DFT results

crystal, symmetry, system, theory, remark, result
In7PBi4Sb2, R3m, -, HSE06, -, D(E) averaged from about 0.4 eV below to about 0.4 eV above EF 0.061 states/eV per atom
CoBa2B2O6, R-3m, biaxially strained by +3.6% in the (0001) plane, SCAN, "doubtful: the average over energy may be far from the value at the Fermi level itself, and can even change the other way", D(E) averaged from about 0.4 eV below to about 0.4 eV above EF 0.248 states/eV per atom
Nb8Ru3Zn, P4/mmm, -, optB86b-vdW, -, D(E) averaged from about 0.4 eV below to about 0.4 eV above EF 0.832 states/eV per atom
Ni3CuAg6Ru6, Fmm2, shear strain of +6.75% between the [001] and [100] directions, PBEsol, -, D(E) averaged from about 0.4 eV below to about 0.4 eV above EF 1.045 states/eV per atom; strain energy 10.95 meV/atom; tangential stress 3.615 GPa
Al4AuNi7, Pm, -, rMS-RPBEl, -, D(E) averaged from about 0.4 eV below to about 0.4 eV above EF 0.542 states/eV per atom
Sn3NbS3Se5, P3m1, at a pressure of 1 GPa, SCAN, -, D(E) averaged from about 0.4 eV below to about 0.4 eV above EF 0.377 states/eV per atom
Nb3Ta8, C2/m, "-3% (001) biaxial strain, out-of-plane dimension fixed", PBEsol, -, D(E) averaged from about 0.4 eV below to about 0.4 eV above EF 1.259 states/eV per atom; strain energy 49.18 meV/atom; ⟨σ∥⟩ (tension positive) -15.47 GPa
Y4Pt4GaSn, P4/m, -, PBEsol, -, D(E) averaged from about 0.4 eV below to about 0.4 eV above EF 0.565 states/eV per atom